tetragonal Cu2O (space group P4_2/mnm) | MACE-MPA-0 (machine-learned potential) | heat of formation: -0.24 eV/atom [measured: Cu2O (Pn-3m): formation enthalpy = -167.4 kJ/mol, or -0.5783 eV/atom (298 K)]
YVNO (space group P4/mmm) | TPSS (remark: doubtful: it includes the strain energy of another functional's geometry) | heat of formation: -1.80 eV/atom
monoclinic Al4BaCaO8 (space group Pm) | HSE | minimum distance from Ca to its nearest neighbors: 2.461 Å | d_max from Ca to its first coordination shell: 2.935 Å
hexagonal Cd4GaN2Zn (space group P-6m2), at the lattice parameters of Co4ZnGaN2 | vdW-DF-cx | average DOS within approximately ±0.2 eV of the Fermi level: 0.401 states/eV per atom
hexagonal GeNi3Te2 (space group P6_3/mmc) | optB88-vdW | average DOS within approximately ±0.4 eV of the Fermi level: 0.587 states/eV per atom
Pt5Sn2 (space group P4/mmm) | HISS | compression modulus: 204 GPa
monoclinic CoNi5 (space group P2/m), ε_biax = +1% in the (100) plane | GGA-PBEsol | average DOS within approximately ±0.2 eV of the Fermi level: 1.395 states/eV per atom | spin polarization near E_F: -76.46 % | maximum local spin moment: 1.702 Bohr magnetons | strain energy: 2.628 meV atom⁻¹ | average in-plane normal stress (+ tensile, − compressive): 4.144 GPa
triclinic BrCl3OW (space group P1) | r2SCAN+rVV10 | average volume per atom: 23.9 Å³/atom
trigonal Al7Ir5 (space group P3m1), at the lattice parameters of Ir5Co7 | GGA-PBEsol | average DOS within approximately ±0.4 eV of the Fermi level: 0.411 states/eV per atom
tetragonal ClCs2N3 (space group P4/mbm) | TASK | average electron effective mass: 1.15 m_e
trigonal HfS6TiV (space group P3m1) | LDA | total magnetic moment per atom: 0.11 μB per atom
rhombohedral CoMgO6Zn2 (space group R3), at a pressure of 5 GPa | LDA | total magnetic moment per atom: 0.30 μB per atom
Mn2Fe5Ni (space group P4mm) | GGA-PBEsol | calculated density: 8.526 g/cm3 | average nearest-neighbor distance: 2.411 Å | lattice parameter along the a axis: 2.790 Å | c lattice constant: 11.20 Å | average Ni-site bond length (8 nearest neighbors): 2.446 Å
orthorhombic BeTe3Zn2 (space group Cmc2_1) | LDA | heat of formation: -0.38 eV/atom
tetragonal Ca2Cu2O2S2Zn (space group I4/mmm) | r²SCAN | average volume per atom: 14.6 Å³/atom
monoclinic As3BIn4Sb2 (space group Cm), ε_biax = +2% in the (001) plane | r²SCAN | strain energy: 6.710 meV atom⁻¹ | average in-plane normal stress (+ tensile, − compressive): 1.965 GPa